Calculated properties

When chalcopyrite CuAlSe2 [I-42d] is calculated with r2SCAN0, the calculated band gap is 3.09 eV. In the lab, it shows a band gap of 2.7 eV (chalcopyrite, direct).

We ran PBEsol on a neutral Ru-on-Th antisite (RuTh) in ThRu₂ [#141] (under +1% of biaxial strain in the (001) plane, 24-atom cell) and found that its mean density of states in a window of roughly ±0.4 eV centred on EF is 1.213 states/eV per atom.

We ran revPBE on CuGaOS(112̄0) surface [#156] (5.2 Å film) (remark: doubtful) and found that its workfunction is 4.86 eV.

When MgP2SnS6 [C2] is calculated with r2SCAN+rVV10, the average volume per atom is 22.7 A^3/atom.

We ran PBE on NbRu₂Al(110) surface [#123] (11.0 Å film) and found that its mean density of states in a window of roughly ±0.2 eV centred on EF is 0.449 states/eV per atom.

When the (11-20) surface of LiNbO2 [P63/mmc] (7.2 Å film) is calculated with PBE (remark: doubtful: it includes the strain energy of another functional's geometry), the surface energy per unit area is 2.17 J/m^2.

We ran PBEsol on WC-type NbN(112̄0) surface (8.8 Å film) and found that its workfunction is 4.15 eV. When NbN (phase not stated) is measured, the work function is 3.92 eV.

When a neutral C vacancy defect (Va_C) (site 8 of 10) in GaVC₂ [#8] (40-atom cell, from the pure elements) is calculated with AM05 (remark: doubtful: it includes the strain energy of another functional's geometry), the E_f is -0.22 eV.

When CdAl₂(100) surface [#71] (13.0 Å film) is calculated with LDA (remark: doubtful: it includes the strain energy of another functional's geometry), the surface energy per unit area is 0.89 J/m^2.

When the (001) surface of Sr [Im-3m] (11.7 Å film) is calculated with PBEsol, the surface energy per unit area is 0.40 J/m^2.

When Ga₃PAs₂ [#156] (under +0.5% of biaxial strain in the (0001) plane ({111} on the underlying cubic axes)) is calculated with PBE, the length of lattice vector a is 4.025 Å and the cell parameter along the c axis is 9.788 Å.

When Ce₃ZrO₈ [#221] is calculated with PBE (remark: doubtful: the cell and its end members may not have kept one structure), the CeO₂–ZrO₂ mixing energy (Fm3̄m endmembers as reference) is 31.10 meV atom⁻¹.